WNbV2C3 in R3m | MS-PBEl | density of states within about 0.2 eV of the Fermi level: 0.521 states/eV per atom
BaAuSn3 in I4mm, -3% biaxial strain in the (001) plane | DFT (LDA) | density of states within about 0.2 eV of the Fermi level: 0.267 states/eV per atom
orthorhombic Hg1 Nb3 Ta2 in Cmmm | DFT-r2SCAN | density of states within about 0.2 eV of the Fermi level: 0.941 states/eV per atom | shear modulus (Hill average): 55.75 GPa | Young's modulus (Hill average): 151.4 GPa | Poisson's ratio (Hill average): 0.358 | longitudinal speed of sound in a polycrystal: 4.441 km/s | transverse speed of sound in a polycrystal: 2.090 km/s
MnFeGe2 in P4/mmm, -1.5% biaxial strain in the (100) plane | DFT-PBEsol | density of states within about 0.2 eV of the Fermi level: 0.727 states/eV per atom | mean Fermi velocity: 3.074 10⁵ m/s | spin polarisation near the Fermi level: -35.30 % | largest spin moment on one atom: 0.717 μB | energy relative to the unstrained cell: 5.930 meV/atom | mean in-plane stress, positive in tension: -5.345 GPa
hexagonal Cd1 Ge2 Mn3 in P6/mmm | DFT (LDA) | density of states within about 0.2 eV of the Fermi level: 0.947 states/eV per atom | spin polarisation near the Fermi level: 6.74 % | shear modulus (Hill average): 73.25 GPa | Young's modulus (Hill average): 178.8 GPa | elastic constant C11: 174.5 GPa | elastic constant C12: 31.87 GPa
YPt7 in Fm-3m | DFT-PBEsol (remark: doubtful) | density of states within about 0.2 eV of the Fermi level: 0.996 states/eV per atom
tetragonal Mn1 Ti1 W2 in P4/nmm | vdW-DF | density of states within about 0.2 eV of the Fermi level: 0.605 states/eV per atom
Mo1 Nb1 S4, 2D sheet | DFT-HSE06 | density of states within about 0.2 eV of the Fermi level: 0.301 states/eV per atom
simple cubic P, pressure: 2.5 GPa | r²SCAN+D3(BJ) | density of states within about 0.2 eV of the Fermi level: 0.283 states/eV per atom | mean Fermi velocity: 16.72 10⁵ m/s
tetragonal Al2 Fe3 Ga1 in P4/mmm | DFT-PBEsol (remark: doubtful) | density of states within about 0.2 eV of the Fermi level: 1.089 states/eV per atom | spin polarisation near the Fermi level: -71.20 % | magnetocrystalline anisotropy (positive for an easy axis): 0.001 meV/atom | magnetocrystalline anisotropy per volume (positive for an easy axis): 0.019 MJ/m³
tetragonal Hg1 Ta8 in I4/mmm, [110] axis strained uniaxially by +2.4% | rMS-RPBEl | density of states within about 0.2 eV of the Fermi level: 0.838 states/eV per atom
tetragonal Co5 Si3 U1 in P4/mmm | PBEsol+SOC | density of states within about 0.2 eV of the Fermi level: 1.848 states/eV per atom | largest spin moment on one atom: 0.647 μB | largest orbital moment on one atom, in size: 0.093 μB
tetragonal Al5 Ni1 Pt1 Ru3 in P4mm | DFT-PBEsol | density of states within about 0.2 eV of the Fermi level: 0.434 states/eV per atom
orthorhombic Cu3 Mo4 in Fmmm, at the lattice parameters of Mo4Ag3 | DFT-HSE06 | density of states within about 0.2 eV of the Fermi level: 0.662 states/eV per atom
CrB-type VB, under uniaxial strain of -2.25% in the [100] direction, other dimensions fixed | SCAN+rVV10 | density of states within about 0.2 eV of the Fermi level: 0.279 states/eV per atom | mean Fermi velocity: 4.367 10⁵ m/s | energy relative to the unstrained cell: 8.017 meV/atom | uniaxial stress, positive in tension: -13.42 GPa
orthorhombic Li2 Pt3 Ti1 in Cmmm, at the lattice parameters of TiPt3Au2 | r²SCAN+SOC | density of states within about 0.2 eV of the Fermi level: 0.406 states/eV per atom
tetragonal Bi1 Hf1 Sc1 in P4/nmm | rev-vdW-DF2 | density of states within about 0.2 eV of the Fermi level: 0.860 states/eV per atom
δ-Ni2Al3 in P-3m1 | TPSS | density of states within about 0.2 eV of the Fermi level: 0.265 states/eV per atom
rhombohedral Ca1 Ir1 Rh3 Sr1 in R3m, (11-20)-plane biaxial strain: +1% | DFT-r2SCAN | density of states within about 0.2 eV of the Fermi level: 0.982 states/eV per atom | energy relative to the unstrained cell: 2.569 meV/atom | mean in-plane stress, positive in tension: 2.185 GPa
Co2PdGeSi2 in P4/mmm | LAK | density of states within about 0.2 eV of the Fermi level: 0.309 states/eV per atom | spin polarisation near the Fermi level: -4.04 % | largest spin moment on one atom: 0.881 μB
tetragonal Al2 Co2 Cu1 Hf1 Ir2 in P-4m2, (001)-plane biaxial strain: +1.5% | DFT-r2SCAN | density of states within about 0.2 eV of the Fermi level: 0.329 states/eV per atom | energy relative to the unstrained cell: 5.311 meV/atom | mean in-plane stress, positive in tension: 4.330 GPa
monoclinic S2 Se1 Sr2 Te1 in Pm | MS-PBEl | density of states within about 0.2 eV of the Fermi level: 0.163 states/eV per atom
CoCu5 in Cmmm, at 5 GPa | AM05 | density of states within about 0.2 eV of the Fermi level: 0.843 states/eV per atom | spin polarisation near the Fermi level: -63.03 % | largest spin moment on one atom: 1.150 μB
tetragonal Ge1 Hf1 Ni1 Si1 in P4/nmm | WC | density of states within about 0.2 eV of the Fermi level: 0.538 states/eV per atom
cubic Ag3 Sn1 in Fm-3m, at the lattice parameters of Pd3Sn | optB88-vdW | density of states within about 0.2 eV of the Fermi level: 0.199 states/eV per atom | mean Fermi velocity: 13.03 10⁵ m/s
cubic Cu4 In1 Pd1 in F-43m | DFT-PBEsol | density of states within about 0.2 eV of the Fermi level: 0.328 states/eV per atom
monoclinic Pt1 Se4 Ti1 in P2/m | rev-vdW-DF2 | density of states within about 0.2 eV of the Fermi level: 0.337 states/eV per atom
rhombohedral Ag1 Au4 Pt2 Ru1 in R-3m | DFT-PBEsol | density of states within about 0.2 eV of the Fermi level: 0.711 states/eV per atom | spin polarisation near the Fermi level: -28.65 % | largest spin moment on one atom: 1.387 μB
trigonal Co3 Fe2 Pt1 in P3m1 | DFT-r2SCAN | density of states within about 0.2 eV of the Fermi level: 0.787 states/eV per atom | spin polarisation near the Fermi level: -63.53 % | largest spin moment on one atom: 3.069 μB
tetragonal Fe1 Mn3 Ni4 in P4/mmm | DFT-PBEsol | density of states within about 0.2 eV of the Fermi level: 0.795 states/eV per atom | spin polarisation near the Fermi level: -45.88 % | largest spin moment on one atom: 3.394 μB | orbital moment of the most magnetic element: 0.011 μB | shear modulus (Hill average): 62.20 GPa | Young's modulus (Hill average): 166.8 GPa
orthorhombic Pb3 Sn1 in Pmmn | DFT (LDA) | density of states within about 0.2 eV of the Fermi level: 0.244 states/eV per atom
Ga4S4SeTe in C2/m | DFT (LDA) | density of states within about 0.2 eV of the Fermi level: 0.428 states/eV per atom